First-principles data

Compound	Symmetry	System	Method	Remark	Result
LiLaBi	P6₃/mmc, No. 194	-	r2SCAN+rVV10	-	bulk modulus 51 GPa
gamma-yttrium pyrosilicate	-	-	DFT-r2SCAN	-	energy of formation -3.50 eV/atom
Pd₈Au₂Al	C2/m, No. 12	(010) surface	DFT-r2SCAN	-	surface energy 1.59 J/m2
MnFe₄Ga	P3m1, No. 156	(112̄2) surface	DFT-r2SCAN	-	surface energy 2.07 J/m2
TaSb₃O₈	Pc, No. 7	-	DFT-HSE06	-	computed least direct gap 3.86 eV; computed band gap with spin-orbit coupling 3.50 eV
NaGe2N3	Cmc21	-	r2SCAN+rVV10	-	volume 12.1 Å³/atom
Cu₂Al₂TeSe₃	C2, No. 5	-	r2SCANh	-	energy of formation -0.72 eV/atom
YCu2Al5	Immm	(103) surface	RPBE	-	adsorption energy of Cl by RPBE -1.387 eV
Sr₂Al₂O₅	Ima2, No. 46	-	the study of doping limits (r2SCAN, against HSE06's band edges)	-	n-type doping limit below the conduction-band bottom 0.85 eV
CdPdO2	Pmna	-	DFT-r2SCAN	-	energy of formation -0.87 eV/atom
TaV₂C	Cmcm, No. 63	-	DFT-r2SCAN	-	bulk modulus 270 GPa
CoPd₂	Immm, No. 71	-	DFT-r2SCAN	-	shear modulus 60 GPa; Young's modulus 160 GPa
Pt5Ge	C2/m	(023) surface	BEEF-vdW, on RPBE's structures	-	adsorption energy of CO by BEEF-vdW -1.53 eV
Mo₂IrB₂	Pnnm, No. 58	-	DFT-PBEsol	-	shear modulus 157 GPa; Young's modulus 407 GPa
TiNb4C4	I4/m	-	DFT-r2SCAN	-	bulk modulus 233 GPa
ScPt₁₂	R3̄, No. 148	nonmagnetic calculation	DFT-r2SCAN	-	energy of formation -0.34 eV/atom
Y2HfN	Immm	-	DFT-r2SCAN	-	bulk modulus 87 GPa
Fe₈Ir	I4/mmm, No. 139	-	DFT-r2SCAN	37% if the elements aren't told apart	share of the equilibrium shape on its main form of face 23 %
Y₄In₃Al(AsO₄)₈	I4̄2m, No. 121	-	B3LYP	-	computed band gap with spin-orbit coupling 4.61 eV; density 4.98 g/cm³; energy above competing phases 92 meV/atom
Sc₄HfN₅	Immm, No. 71	As interstitial (Asᵢ)	DFT-r2SCAN	-	change of the cell's net moment with one As atom added 0.00 μB
stannite Cu₂ZnSiTe₄	I4̄2m, No. 121	-	a search for surface states (r2SCAN)	may differ on a face or cut of like energy; a narrow gap among heavy atoms, without spin-orbit coupling	computed reach of empty surface states into the gap 0.00 eV; computed reach of filled surface states into the gap 0.00 eV; computed part of the gap that surface states fill 0.00 eV
PbTeO3	P21/m	-	r2SCAN+rVV10	-	shear modulus 17 GPa; Young's modulus 46 GPa
LiNbO3-type PbZnO3	R3c	(11-20) surface	r2SCAN+rVV10	-	surface energy 1.36 J/m2
ScInS3	P21/m	-	r2SCAN+rVV10	-	volume 22.4 Å³/atom